DFT results

Crystal; Space group; Theory; Result
Mg8GaSn2; C2/m; r2SCAN; "V_zz(Ga) -2.64 ×10²¹ V/m²; (V_xx − V_yy)/V_zz at the Ga site 0.86; unsigned quadrupole coupling constant (QCC) of Ga 10.9 MHz; highest nuclear quadrupole resonance frequency of gallium 6.09 MHz; V_zz(Sn) 2.94 ×10²¹ V/m²; (V_xx − V_yy)/V_zz at the Sn site 0.41"
Ti5TaRh2; I4/mmm, tetragonal; r2SCAN; "V_zz(Ta) -15.8 ×10²¹ V/m²; (V_xx − V_yy)/V_zz at the Ta site 0.10; unsigned quadrupole coupling constant (QCC) of Ta 1209 MHz; highest nuclear quadrupole resonance frequency of tantalum 259 MHz; V_zz(Rh) 9.28 ×10²¹ V/m²; (V_xx − V_yy)/V_zz at the Rh site 0.24"
Ca2ScRhO6; P21/c, monoclinic; r2SCAN; "V_zz(Ca) -2.17 ×10²¹ V/m²; (V_xx − V_yy)/V_zz at the Ca site 0.06; unsigned quadrupole coupling constant (QCC) of Ca 2.14 MHz; highest nuclear quadrupole resonance frequency of calcium 0.459 MHz; V_zz(Sc) -0.71 ×10²¹ V/m²; (V_xx − V_yy)/V_zz at the Sc site 0.29"
NiAl2GeO6; R3, rhombohedral; r2SCAN+U; "V_zz(Ni) 0.081 ×10²¹ V/m²; (V_xx − V_yy)/V_zz at the Ni site 0.00; unsigned quadrupole coupling constant (QCC) of Ni 0.319 MHz; highest nuclear quadrupole resonance frequency of nickel 0.159 MHz; V_zz(Ge) 1.28 ×10²¹ V/m²; (V_xx − V_yy)/V_zz at the Ge site 0.00"
cubic CaTiO3; Pm-3m, cubic; r2SCAN; "V_zz(Ca) 0.00 ×10²¹ V/m²; V_zz(Ti) 0.00 ×10²¹ V/m²; V_zz(O) 0.45 ×10²¹ V/m²; (V_xx − V_yy)/V_zz at the O site 0.00; unsigned quadrupole coupling constant (QCC) of O 0.281 MHz; highest nuclear quadrupole resonance frequency of oxygen 0.084 MHz"
Ag2Mo2O7; C2/m, monoclinic; r2SCAN; "V_zz(Ag) -4.14 ×10²¹ V/m²; (V_xx − V_yy)/V_zz at the Ag site 0.24; V_zz(Mo) 6.57 ×10²¹ V/m²; (V_xx − V_yy)/V_zz at the Mo site 0.38; unsigned quadrupole coupling constant (QCC) of Mo 3.49 MHz; highest nuclear quadrupole resonance frequency of molybdenum 1.02 MHz"
NaCoPuCl6; P-31c, trigonal; r2SCAN+U; "V_zz(Na) -0.047 ×10²¹ V/m²; (V_xx − V_yy)/V_zz at the Na site 0.44; unsigned quadrupole coupling constant (QCC) of Na 0.119 MHz; highest nuclear quadrupole resonance frequency of sodium 0.061 MHz; V_zz(Co) 7.99 ×10²¹ V/m²; (V_xx − V_yy)/V_zz at the Co site 0.05"
Mo3SeBr7; P3m1, trigonal; r2SCAN+U+rVV10; "V_zz(Mo) -1.26 ×10²¹ V/m²; (V_xx − V_yy)/V_zz at the Mo site 0.54; unsigned quadrupole coupling constant (QCC) of Mo 0.673 MHz; highest nuclear quadrupole resonance frequency of molybdenum 0.192 MHz; V_zz(Se) -8.17 ×10²¹ V/m²; (V_xx − V_yy)/V_zz at the Se site 0.00"